First-principles data

With PBEsol, we obtain for Ni7Pt3 (space group No. 25) a calculated bandgap of 0.00 eV. With v2-sregTM, we obtain for C substituting for B (site 2 of 2) in TaNb2AlB8 (space group P6/mmm) (1 in 32) an electronic density of states near the Fermi level (within about 0.4 eV) of 0.264 states/eV per atom. With r²SCAN, we obtain for a (100)-oriented Ga5Mn2 surface (space group No. 127) (4.3-Å-thick slab) a net magnetization of 1.08 Bohr magnetons per atom. With WC, we obtain for Ba-site Lu (Lu_Ba) in tetragonal barium titanate (1-in-8 replacement) (remark: doubtful: it includes the strain energy of another functional's geometry) an energy of substitution of 0.10 eV. Calculations on a (11-20)-oriented AcCsSSe surface (space group No. 160) (4.5-Å-thick slab) with sX-LDA (remark: doubtful: it includes the strain energy of another functional's geometry) yield a γ_surf of 0.52 J m⁻². With r²SCAN, we obtain for a neutral vacancy on the O sublattice (V_O) in PdK5O2I (space group No. 123) (36 atoms/cell) a greatest distance moved by any host atom of 0.130 Å. Calculations on a (100)-oriented ThAsS surface (space group No. 129) (7.9-Å-thick slab) with PBEsol yield a γ_surf of 1.07 J m⁻². With HSE06, we obtain for a slab cut parallel to the (100) plane of VCaO3 (roughly 8 Å in thickness, outermost O sites occupied by S) (remark: doubtful) an electronic density of states near the Fermi level (within about 0.2 eV) of 0.081 states/eV per atom and a spin polarisation in the vicinity of the Fermi level of 100 %. With HSE06, we obtain for a (11-20)-oriented BiCoRbCl6 surface (space group No. 149) (13.4-Å-thick slab) a net magnetization of 0.33 Bohr magnetons per atom. Calculations on Ga2InMgRu8Fe4 (space group No. 139) with MACE-MPA-0 (machine-learned potential) yield a formation energy of -0.01 eV per atom. With PBEsol, we obtain for NbAgCs2S4 (space group No. 70) an effective mass of electrons of 4.15 m₀. Calculations on the (001) surface of BaIrIn2 (space group Cmcm) (4.0 Å film) with HSE06 (remark: doubtful: it includes the strain energy of another functional's geometry) yield a γ_surf of 0.83 J m⁻². With EV93, we obtain for a neutral vacancy on the Nb sublattice (v_Nb) in NbVO4 (space group No. 187) (24 atoms/cell) an electronic density of states near the Fermi level (within about 0.4 eV) of 0.404 states/eV per atom, a spin polarisation in the vicinity of the Fermi level of -7.31 %, a total spin magnetic moment of the cell of 3.543 μ_B and a maximum local spin moment of 0.918 μ_B. With HSE06, we obtain for Si-site Al (Al_Si) in EuKSiS4 (space group No. 11) (1-in-4 replacement) a maximum local spin moment of 6.612 μ_B. Calculations on a (001)-oriented Bi2CaO4 surface (space group No. 12) (12.2-Å-thick slab) with HSE06 yield a ⟨dNN⟩ of 2.156 Å, a z_max − z_min of the slab's atomic positions of 10.10 Å and a minimum nearest-neighbour distance of 2.087 Å. With HSEsol, we obtain for the (001) surface of Pd5S2 (space group C2/c) (8.0 Å film) (remark: doubtful: it includes the strain energy of another functional's geometry) a γ_surf of 0.90 J m⁻². With r²SCAN, we obtain for a slab cut parallel to the (100) plane of Y2Ge3N4O3 (about 8 Å thick, orientation given in the ordered crystal's axes, with antimony in place of the outermost nitrogen) an ionization energy of 4.17 eV. With r²SCAN, we obtain for a neutral vacancy on the Te sublattice (V_Te) in Cd4S3Te (space group No. 115) (32 atoms/cell) an average nearest-neighbor outward relaxation at the defect site of -0.413 Å and a greatest distance moved by any host atom of 0.749 Å. With PBEsol, we obtain for CsCuBi2S4 (space group Cmcm) a bulk modulus K of 48 GPa. With vdW-DF-cx, we obtain for a (11-20)-oriented MnLaSbO6 surface (space group No. 149) (7.7-Å-thick slab) an ionization energy of 5.50 eV. With vdW-DF-cx, we obtain for a neutral vacancy on the Se sublattice (V_Se) (site 1 of 2) in a sheet of NbSe2I2 (30 atoms/cell) (remark: doubtful) an electron affinity χ of 3.93 eV. Calculations on a (001)-oriented ZnNaKSe2 surface (space group No. 15) (10.8-Å-thick slab) with HSE06 yield an electron affinity χ of 2.35 eV. With HISS, we obtain for a (11-20)-oriented TlRuTeO6 surface (space group No. 149) (10.5-Å-thick slab) a calculated bandgap of 0.34 eV. Calculations on a (11-20)-oriented Zr3N2 surface (space group No. 160) (9.6-Å-thick slab) with PET-OMat-S (machine-learned potential) yield a γ_surf of 1.84 J m⁻².